When Al-doped wurtzite CdSe (P6₃mc) with Al on 2.78% of the Cd sites (4.9×10²⁰ cm⁻³) (neutral dopant repeated periodically, cell clamped at the dopant-free r2SCAN+rVV10 lattice, SO coupling ignored) is calculated with HSE06 on r2SCAN geometries (remark: not checked against measurements), the band velocity at the Fermi surface normalized to the undoped band's (corrected for the dopant array's band folding) is 1, the Fermi-surface spectral weight of the unfolded band is 97 %, the projection of the band onto Al atoms at the Fermi surface is 1.5 % and the pre-doping band weight on the replaced atom at EF is 1.3 %.
When LuCu2 (Imma, orthorhombic) is calculated with r2SCAN + Boltzmann transport (remark: this method missed its lab check), the electron-phonon resistivity at 673 K along [100] is 30.5 μΩ-cm, the ρb(673 K), phonon-limited is 48.8 μΩ-cm, the phonon-limited electrical resistivity along c at 673 K is 62.4 μΩ-cm and the direction-averaged phonon-limited resistivity at 673 K is 43.3 μΩ-cm.
When the gas-phase protolysis WH2Cp2 + (CH3)3CNH2 → WH((CH3)3CNH)Cp2 + H2 is calculated with PW6B95-D3(BJ)//ωB97X-D3(BJ) (remark: the same calculation in ωB97M-V missed its lab check on transition metals' reaction enthalpies), the reaction enthalpy ΔHr (298 K) is 48.5 kJ/mol.
We ran rev-vdW-DF2 on the saddle point for F migration into the W(100) surface (1.2 F atoms per nm², between the lowest-energy site up to 2.15 Å below the surface and the lowest-energy site 2.15–4.3 Å below it) and found that its lower frequency of the two F modes orthogonal to the reaction coordinate in a rigid host is 393 cm-1 and its F vibrational frequency (higher of two transverse modes, frozen lattice) is 668 cm-1.